According to r²SCAN, Cu-site Ag (Ag_Cu) (site 1 of 3) in AuCuSn2 (P312, trigonal) (16.7% Ag-doped) has a density of states N(E) averaged over approximately EF ± 0.4 eV of 0.338 states/eV per atom.

According to LDA, TaWMoP3 (P3m1, trigonal) has a density of states N(E) averaged over approximately EF ± 0.4 eV of 0.407 states/eV per atom.

At the PBE level, neutral antisite Pd on the Se sublattice (Pd_Se) in pyrite-type palladium diselenide (24-site supercell) shows a density of states N(E) averaged over approximately EF ± 0.4 eV of 0.599 states/eV per atom.

At the PBEsol+D3(BJ) level, SnGeSe4 (C2/m) (remark: doubtful) shows a density of states N(E) averaged over approximately EF ± 0.4 eV of 0.220 states/eV per atom.